Calculated properties

[rev-vdW-DF2] Ru(10-11)-adsorbed SiH2N(C(CH3)(NCH3))(CH3) (remark: this method missed its lab check; some starts fell apart, so it may be short-lived): E_f (vs. CH4(g), NH3(g), SiH4(g), H2(g)) = 0.35 eV
[rev-vdW-DF2] SiCH2CHCH2 adsorbed on Co/Si-terminated CoSi2(110) (remark: this method missed its lab check): energy of formation from CH4(g), SiH4(g) and H2(g) = 1.73 eV
[optB88-vdW//rev-vdW-DF2] CH2C(CH2)OH adsorbed on Ni(111) (remark: the same calculation in rev-vdW-DF2 missed its lab check): energy of formation from CH4(g), H2O(g) and H2(g) = 2.67 eV
[DD-PBE0] interstitially incorporated O2 molecule in amorphous indium-zinc oxide (In:Zn molar ratio of 1:3), site adjoining a void, optimized at q = 0 to O2 of spin multiplicity 3, one O with no M–O bond, the other with a 2.27 Å bond to Zn, εF at the CBM, chemical potential set by O2 gas (remark: a learned potential made the glass; not checked against measurements, and a related check on crystals missed; without dispersion; one site in one model): formation energy at charge 0 = 1.47 eV, formation energy at charge -1 = 0.21 eV
[RPBE//rev-vdW-DF2] SiC on Ir(111) (remark: the same calculation in rev-vdW-DF2 missed its lab check): energy of formation from CH4(g), SiH4(g) and H2(g) = 1.03 eV
[r2SCAN+rVV10//rev-vdW-DF2] surface-bound Mo(C6H6) on silicon-terminated tetragonal MoSi2(112) (remark: the same calculation in rev-vdW-DF2 missed its lab check): reaction energy of formation from solid molybdenum, gaseous CH4 and gaseous H2 = 5.11 eV
[RPBE on r2SCAN geometries] copper (Cu) (Fm-3m, #225), neutral lattice vacancy (V_Cu) (remark: not checked against measurements): formation energy E_f = 0.96 eV
[HSE06 (relaxed in HSE06)] interstitial chlorine in amorphous indium gallium zinc oxide (In:Ga:Zn = 4:2:3), site average, EF at the conduction-band edge, referenced to ½Cl2 (remark: a learned potential made the glass; not checked against measurements): formation energy at charge -1 = -0.71 eV
[DD-PBE0] nitrogen incorporated in place of oxygen in the amorphous InGaZnO4 network, Fermi level at the conduction band edge, reference states ½N2 and ½O2, oxygen site with original nearest neighbors Ga (1.92 Å) and Zn (1.94, 1.99, 2.06 Å) (remark: a learned potential made the glass; not checked against measurements, and a related check on crystals missed; a single hole may be bound too weakly; one site in one model): formation energy at charge 0 = 5.00 eV
[rev-vdW-DF2] Rh(211) with adsorbed cyclo-C(CHCH2)CHCHCHCH (remark: this method missed its lab check): formation energy (reference species: CH4(g), H2(g)) = 4.82 eV
[r2SCAN meta-GGA] substitutional N on the O site in amorphous In-Ga-O (In:Ga = 3:1), O site with O–In bonds of 2.06, 2.07 and 2.10 Å before defect formation, εF at the CBM, μ = ½E(N2) and ½E(O2) (remark: a learned potential made the glass; not checked against measurements, and a related check on crystals missed; one site in one model): formation energy at charge +1 = 5.06 eV
[optB88-vdW//rev-vdW-DF2] Mo/N-terminated β-Mo2N(001) with adsorbed (CH3)3CN (remark: the same calculation in rev-vdW-DF2 missed its lab check): energy of formation from CH4(g), NH3(g) and H2(g) = 1.28 eV
[rev-vdW-DF2] CH3O* on Br-precovered Mo(110), 5.3 Br nm⁻², periodic surface cell of 1.12 square nanometres (remark: this method missed its lab check on clean surfaces; the layer rearranges into a higher form than its reference, and a lower one may exist): energy of formation from CH4(g), H2O(g) and H2(g) = -0.18 eV, change in E_ads with respect to the pristine surface (positive = less strongly bound) = 0.35 eV
[r2SCAN meta-GGA] an O vacancy near the interface of amorphous HfO2 on amorphous SiO2, 3.1 Å into the amorphous SiO2 from interface 1, at a site bonded to 2 Si, Fermi level at the VBM of amorphous HfO2, against O2 molecules (remark: one site in one model; not checked against measurements): formation energy of the defect with charge q = +2 = 2.38 eV, formation energy of the defect with charge q = +1 = 4.72 eV, formation energy of the defect with charge q = 0 = 6.18 eV, formation energy of the defect with charge q = -1 = 10.33 eV, formation energy of the defect with charge q = -2 = 15.11 eV
[rev-vdW-DF2] Si2(ads) on Al-terminated CuAl2(001), θ phase (remark: this method missed its lab check; some starts fell apart, so it may be short-lived): formation energy (reference species: SiH4(g), H2(g)) = -0.25 eV
[optB88-vdW//rev-vdW-DF2] cyclo[CCHCHCHCHCH] adsorbed on Si-terminated Mo3Si(110) (remark: the same calculation in rev-vdW-DF2 missed its lab check): formation energy (reference species: CH4(g), H2(g)) = 6.07 eV
[HISS] gallium on the aluminum site near the interface of a-Al2O3 on a-InGaZnO4, 5.1 Å into the amorphous Al2O3 from interface 1, at a site bonded to 5 O, Fermi level at the VBM of amorphous InGaZnO4, against α-Ga and fcc Al (remark: one site in one model; a hybrid's energy for a metal is a doubtful reference; not checked against measurements): formation energy of the defect with charge q = 0 = 3.35 eV
[HISS] F_O in amorphous In-Ga-Zn-O (In:Ga:Zn = 1:4:1), on a threefold O site with Ga (1.82, 1.83 Å) and Zn (2.02 Å) neighbors in the defect-free host, Fermi energy at the conduction band edge, with respect to ½F2 and ½O2 (remark: a learned potential made the glass; not checked against measurements; one site in one model; the ion has left its site, so it's more like an interstitial near a neutral vacancy): formation energy at charge -1 = 0.39 eV
[DD-PBE0] N on O's site in amorphous In-Ga oxide (In:Ga = 1:1), at an O site originally bonded to Ga at 2.02 Å, In at 2.09 Å, In at 2.17 Å, In at 2.33 Å, Fermi level at the conduction band minimum, against ½N2 and ½O2 (remark: a learned potential made the glass; not checked against measurements, and a related check on crystals missed; one site in one model): formation energy at charge +1 = 6.45 eV, formation energy at charge -1 = 2.69 eV
[optB88-vdW//rev-vdW-DF2] Nb(cyclo[CCHCHCHCH])(CO)4 adsorbed on Si-terminated NbSi2(10-12) (remark: the same calculation in rev-vdW-DF2 missed its lab check; the surface itself rearranges; some starts fell apart, so it may be short-lived): formation energy (reference phases: Nb(s), CH4(g), H2O(g), H2(g)) = 11.07 eV
[HSE06 hybrid DFT] F_O in amorphous In-Ga-Zn-O (In:Ga:Zn = 1:2:1), at an O site originally bonded to Ga at 1.83 Å, Zn at 1.91 Å, Ga at 1.97 Å, Fermi level at the conduction band minimum, against ½F2 and ½O2 (remark: a learned potential made the glass; not checked against measurements; one site in one model; may include the glass's own relaxation; the ion has left its site, so it's more like an interstitial near a neutral vacancy): formation energy at charge -1 = 0.36 eV
[HISS] substitutional N on the O site in amorphous Ga-Zn-O (Ga:Zn = 1:5), n-type limit (EF at the CBM), chemical potentials set by ½N2 and ½O2, original first shell of the O site: Ga at 1.80 Å, Zn at 1.89 and 1.98 Å (remark: a learned potential made the glass; not checked against measurements, and a related check on crystals missed; a single hole may be bound too weakly; one site in one model): formation energy at charge 0 = 4.54 eV
[DD-PBE0] interstitial N2 molecule in 2:1:1 amorphous In-Ga-Zn oxide (ratio In:Ga:Zn), at the edge of a void, where it stays intact as N2 at net charge 0, neither N attached to a metal, electron chemical potential at the CBM, N2 gas reservoir (remark: a learned potential made the glass; not checked against measurements; without dispersion; one site in one model): formation energy at charge 0 = 1.41 eV
[rev-vdW-DF2] cyclo[CCH2CH2CHCHCHCH2CH] adsorbed on Al/Ir-terminated IrAl(110) (remark: this method missed its lab check): formation energy (reference species: CH4(g), H2(g)) = 7.30 eV